Calculated properties

Compound & Space group & Case & Theory & Ionization potential (IP) [eV] \\
\hline
Cs3Tl2Cl9 (cesium enneachlorodithallate(III)) & R-3c, No. 167 & (01-12) surface plane, terminated by a half layer of CsCl over 2 Cl, from the bulk band edges & r²SCAN+rVV10 & 7.3 \\